direct dissociation of CO* to adsorbed C and adsorbed O over Co(0001)
functional: optB88-vdW//rev-vdW-DF2
remark: the same calculation in rev-vdW-DF2 missed its lab check
activation barrier from the adsorbed reactant: 2.31 eV
energy of the transition state relative to the gas-phase reactant: 0.60 eV

dissociation of adsorbed AlH(CH3)2Cl into Al(CH3)2Cl* and H* on Al-terminated Al3Ti(110)
functional: harmonic transition-state theory on r²SCAN+rVV10//rev-vdW-DF2
remark: the same calculation in rev-vdW-DF2 missed its lab check on barriers; no saddle was found on the path
log10 of the forward rate constant in s⁻¹ (200 °C): 10.9
log10 of the forward rate constant in s⁻¹ (300 °C): 11.5
log10 of the forward rate constant in s⁻¹ (400 °C): 11.9

gas-phase reaction AlBr3(NMe3) → AlBr3 + NMe3
functional: ωB97M(2)//PBE0-D3(BJ)
remark: this method missed its lab check
bond dissociation enthalpy at 298 K: 180.5 kJ/mol

amorphous Al2O3 with 7.2 OH per nm², diethylzinc adsorbed, 1.11 nm² cell
functional: r²SCAN+rVV10
remark: one patch of a glass that a learned potential made; the slab has a lower form
shortest distance from the molecule's Zn to the surface's O: 2.32 Å
net Bader charge of the adsorbed molecule: -0.03 e

amorphous In-Ga-Zn-O (In:Ga:Zn = 2:3:1), Ga atom (bonded to 5 O; 2.96 Å from the defect) at interstitial H (charge -1; as a hydroxyl; nearest metals Ga at 2.5 Å, In at 2.5 Å, Ga at 2.6 Å, Ga at 3.0 Å and Ga at 3.0 Å)
functional: HSE06 on r²SCAN geometries
remark: such values missed their lab check; a learned potential made the glass; it may ionize in a larger cell; metals trap two of the electrons, and in HSE06 such forms are almost never as stable as charge +1
quadrupole coupling C_Q of ⁷¹Ga: 9.6 MHz

clean silver (111) surface, ordered monolayer of the thiol C11H24S (R-SH → RS* + ½ H2, R = undecyl), surface density 4.63 molecules per nm², 1 in each cell
functional: optB88-vdW on rev-vdW-DF2 geometries
remark: not checked against measurements; noisy by about 0.05 eV
work function of the uncoated surface: 4.80 eV

bond-breaking step CH3CH2OH* → CH2CH2OH* + H* on chlorine-precovered rhodium (111), 6.0 Cl nm⁻², lateral cell area: 1.01 nm²
functional: harmonic transition-state theory on RPBE//rev-vdW-DF2
log10 of the forward rate constant in s⁻¹ (200 °C): -0.7
log10 of the forward rate constant in s⁻¹ (300 °C): 1.4
log10 of the forward rate constant in s⁻¹ (400 °C): 2.9
log10 of the backward rate constant in s⁻¹ (300 °C, per site at unit coverages): 9.5

SiH2I2 adsorbed on TiN(111) terminated by a NH monolayer that continues the N sublattice, coverage 1.08 × 10¹⁴ cm⁻², molecular state
functional: r²SCAN+rVV10
remark: an idealized termination; at best metastable, as a reacted form is lower in r2SCAN+rVV10
deformation energy of the surface: 0.01 eV
deformation energy of the adsorbate: 0.00 eV
interaction energy of the deformed adsorbate and surface: -0.48 eV
nonlocal dispersion term of the adsorption energy: -0.35 eV
zero-point energy change on adsorption: 0.00 eV
highest harmonic wavenumber of the adsorbate: 2252 cm-1

O diffusion into the Si-terminated C54-TiSi2(111) surface, axes a < b < c, the most weakly bound atom of an adsorbed layer of 4.4 O atoms/nm² (3 per cell), with the others left on the surface, from its most stable site on the surface to that up to 2.15 Å deep
functional: BEEF-vdW on rescaled rev-vdW-DF2 geometries
remark: not checked against measurements; the clean surface is partly reconstructed
overall barrier (without zero-point energy): 1.50 eV

amorphous InGaZnO4 with 6.9 OH per nm², C atom (bonded to 3 H and N; one of 8 alike) of intact adsorbed Sn(NMe2)4, coverage 0.86 per nm²
functional: r²SCAN ΔSCF on r²SCAN+rVV10 geometries
remark: its lab check passed, but had no case like this; one small patch, and a learned potential made the glass; the surface is metastable, as it has a lower form; at best metastable, as a reacted form is lower
core-level C 1s binding energy (from the vacuum level of the adsorbate-free surface, calibrated to one measured line): 290.56 eV

pristine Mo(110) surface, reaction OMe* → O* + CH3* (ligand's decomposition on a metal; following MeOH → OMe* + H), lateral cell area of 1.12 nm²
functional: r²SCAN+rVV10
remark: a structure isn't fully relaxed
activation barrier: 1.28 eV
reverse barrier: 2.85 eV

single Sn atom on freestanding 1H-phase MoSe2 monolayer with two Se vacancies on opposite faces at nearest sites
functional: r²SCAN+rVV10
remark: not checked against measurements
barrier to pass through the sheet from where it lands: 2.47 eV